DFT results

With r²SCAN+SOC, we obtain for Bi substituting for Sb (4-fold site) in BaPd2Sb2 in P4/nmm (1 in 12) (remark: doubtful: it includes the strain energy of another functional's geometry) a substitutional energy of 0.40 eV.

Calculations on HfCoSi in Pnma, No. 62 with TPSS (remark: doubtful: it includes the strain energy of another functional's geometry) yield a formation enthalpy of -0.89 eV/atom.

Calculations on the (101) surface of Hf5TaFe4 in P4/mmm (9.2 Å film) with SOGGA (remark: doubtful: it includes the strain energy of another functional's geometry) yield a specific surface energy of 2.95 J/m^2.

With B3PW91, we obtain for ordered In₀.₁₂₅Al₀.₈₇₅As in Pmm2, No. 25 a calculated widest band gap in the vicinity of the Fermi level of 2.439 eV and a calculated energy gap between occupied and unoccupied states of 2.439 eV.